First-principles data

formula	symmetry	theory	result
Nd3 Sr1 Te4	R-3m	DFT (r2SCAN)	smallest principal plasma frequency ħω_p 2.22 eV; plasma frequency anisotropy ωp,mid/ωp,max along the principal axes 1; solar absorptivity of a planar surface 50 %; luminous transmittance in daylight (10 nm film) 86 %; −ε1/ε2 at 633 nm 0.00; reflectivity at 633 nm 20 %
Ge2 Nb1 Ta3 V6	P3m1	DFT (r2SCAN)	ρ_calc 10.07 g/cm3; signed distance to the hull of all other phases (positive above) 37 meV atom⁻¹; cohesion energy 5.79 eV/atom; density of states at the Fermi energy 1.09 per eV per atom